Calculated properties

With DD-RSH-CAM with spin-orbit coupling, we obtain for Na<sub>3</sub>GeTaSi<sub>3</sub>O<sub>12</sub> (space group Ia-3, #206) a computed E<sub>g</sub>^dir − E<sub>g</sub> (DD-RSH-CAM) of 0.00 eV.
With r2SCAN meta-GGA, we obtain for NaTbO<sub>2</sub> (space group I4<sub>1</sub>/amd, #141) a crystallographic density D<sub>x</sub> of 6.46 g/cm³ and an energy above the convex hull of competing phases of -118 meV per atom.
With r2SCAN meta-GGA, we obtain for SrCaLaBiO<sub>6</sub> (space group Pc, #7) an ε<sub>∞</sub> (r2SCAN) of 4.16.
Calculations on In<sub>2</sub>HfS<sub>3</sub> (space group P2<sub>1</sub>/m, #11) with a photodiode's simulation (drift-diffusion, with HSE06's gap and AMSET on r²SCAN's bands) yield a bandwidth (BW) as a photodiode of 0.68 GHz, a product of 3 dB bandwidth and QE of 0.68 GHz, a saturation photocurrent density of 14683.5 A/cm² and a photodiode quantum efficiency (QE) at 580 nm of 100 %.
With r²SCAN+rVV10, we obtain for Mg3ZnTe4 (space group I-42m) (temperature: 300) a κ<sub>L</sub> along c at 300 K (r2SCAN-BTE) of 10.80 W/m·K.
Calculations on Sc<sub>2</sub>GeTe (space group R-3m, #166) with r2SCAN meta-GGA yield a phonon mean free path at 50% cumulative lattice thermal conductivity at 300 K (BTE, r2SCAN) of 35.2 nm and a four-phonon contribution to the total scattering rate of heat-carrying phonons at 300 K (BTE, r2SCAN) of 5.7 %.
With derived from AMSET without the carriers' screening of phonons (r²SCAN's bands fitted to HSE06's, with spin-orbit coupling), and from the phonons' Boltzmann equation (r²SCAN+rVV10), we obtain for SiAsS (space group P-1, #2) a peak p-type ZT at 600 K with the lattice thermal conductivity scaled from 300 K of 0.125.
With r2SCAN meta-GGA, we obtain for Sr<sub>4</sub>MnAs<sub>4</sub> (space group P4<sub>2</sub>/nmc, #137) a crystallographic density D<sub>x</sub> of 4.43 g/cm³, an energy above the convex hull of competing phases of 79 meV per atom, a cohesive energy of 3.59 eV/atom and a density of states at the Fermi level of 0.25 per eV per atom.